First-principles data

## Cs2Pd(N3)4 (P21/c)
r²SCAN results
formation energy: 0.2 eV per atom

## SnP2O7 (P-1)
r²SCAN results
bulk modulus: 44 GPa

## orthorhombic Ba1 Ge2 Rh2 (Fddd)
r²SCAN results
formation energy: -0.8 eV per atom

## monoclinic C9H6Cd2Cl3N7 (P2_1)
HSE06 results
calculated band gap: 4.3 eV

## MnSn2O6 (P42/mnm)
r2SCAN+U results
electron mass (in the ab plane): 0.47 m_e

## orthorhombic Ba1 Bi1 La1 O6 Sr1 (P222)
r²SCAN results
volume: 17 Å³ per atom

## orthorhombic As2 Ga1 Ni8 (Immm)
r²SCAN results
shear modulus: 68.4 GPa
Young's modulus: 183 GPa
Poisson ratio: 0.34
density: 8.94 g/cm³
hydrostatic bulk modulus: 190 GPa
universal anisotropy index: 0.61

## triclinic Fe1 H1 Li3 O8 P2 (P-1)
r2SCAN+U shifted to the HSE06 gap results
refractive index at long wavelengths: 1.66
electronic permittivity: 2.77
refractive index at 589 nm: 1.68
birefringence at long wavelengths: 0.053
birefringence at 589 nm: 0.055
Abbe number: 68

## monoclinic Ag2 Cu1 Mn1 O4 (P2/m)
r2SCAN+U results
volume: 12 Å³ per atom

## orthorhombic Br4 K2 Sn1 (P2_12_12)
r2SCAN+rVV10 results
elastic constant (C11): 30.1 GPa
elastic constant (C12): 11.9 GPa
elastic constant (C13): 12.2 GPa
elastic constant (C22): 21.8 GPa
elastic constant (C23): 11.9 GPa
elastic constant (C33): 19.6 GPa

## rhombohedral Ca3 Ga2 Ni7 (R-3m)
r²SCAN results
colour CIELAB (L*): 81
colour CIELAB (a*): 0.00
colour CIELAB (b*): 10
colour CIELAB (C*): 10

## monoclinic Au1 Ir1 Se4 (P2/m)
r²SCAN results
elastic constant (C11): 83.2 GPa
elastic constant (C12): 42.9 GPa
elastic constant (C13): 13.2 GPa
elastic constant (C22): 175 GPa
elastic constant (C23): 33.6 GPa
elastic constant (C33): 94.3 GPa

## monoclinic F2 Na2 S2 Sn1 (C2/m)
r²SCAN results
mean electron effective mass: 0.98 electron masses

## orthorhombic Ba1 Mg6 Sr6 (Immm)
r²SCAN results
reflectance (450 nm): 59 %
reflectance (550 nm): 63 %
reflectance (633 nm): 70 %
reflectance (650 nm): 70 %

## cubic Ca1 O12 Pu3 Rb4 (Im-3m)
r2SCAN+U results
electrons per atom (filled shells, Rb 4p): 5.9
band centre from the valence band top (filled shells, Rb 4p): -9.44 eV
electrons per atom (filled shells, Pu 6d): 1.6
band centre from the valence band top (filled shells, Pu 6d): -3.56 eV
electrons per atom (filled shells, Pu 5f): 4.7
band centre from the valence band top (filled shells, Pu 5f): -2.18 eV

## triclinic K4 O7 Si2 Zn1 (P-1)
r2SCAN shifted to the HSE06 gap results
refractive index at long wavelengths: 1.56
electronic permittivity: 2.43
refractive index at 589 nm: 1.57
birefringence at long wavelengths: 0.039
birefringence at 589 nm: 0.042
Abbe number: 55

## tetragonal Ga1 Mn1 Pt1 Rh1 (I-4m2)
r²SCAN results
unscreened plasma energy of free electrons: 3.39 eV
least unscreened plasma energy over polarisations: 2.88 eV
lowest plasmon: 16.66 eV
sunlight absorbed by an opaque piece: 42 %
daylight through a 10 nm film: 16 %
width of hyperbolic range: 0.00 eV

## orthorhombic Co2 Si2 Sr1 (Fddd)
r²SCAN results
remark: metallic, and in good metals electrons carry most of the heat
bulk over shear modulus: 2.40
longitudinal sound speed: 5.53 km/s
transverse sound speed: 2.86 km/s
mean sound speed: 3.21 km/s
Debye temperature: 371 K
minimum lattice thermal conductivity: 0.95 W/(m K)

## triclinic C13H10Br2FNO (P-1)
r2SCAN+rVV10 results
elastic constant (C24): -0.7 GPa
elastic constant (C25): -0.3 GPa
elastic constant (C26): 1.0 GPa
elastic constant (C34): 0.0 GPa
elastic constant (C35): 0.9 GPa
elastic constant (C36): -0.4 GPa

## LiCeBrCl4 (C2/m)
r²SCAN results
r2SCAN gap without the coupling: 0.70 eV

## tetragonal Ag1 Ba1 Rh1 Sn2 (I-4m2)
r²SCAN results
volume: 26 Å³ per atom

## monoclinic Br4 Cs1 Hg1 Rb1 (P2_1/m)
r2SCAN+rVV10 shifted to the HSE06 gap results
refractive index at 589 nm (at 42° from a): 1.85
refractive index at 589 nm (along b): 1.88
refractive index at 589 nm (at 21° from c): 1.89

## LaMgGe (P4/nmm)
r²SCAN results
mean Bader charge (La): 1.13 e
mean Bader charge (Mg): 1.48 e
mean Bader charge (Ge): -2.61 e

## type-I clathrate Si
r²SCAN results
energy above hull: 93 meV/atom
cohesive energy: 4.58 eV/atom
density: 2.03 g/cm³
experiment: Si (Fd-3m): cohesive energy 450 kJ/mol (heat of vaporisation); Si (cubic, Fd-3m): density 2.33 g/cm³ (298 K)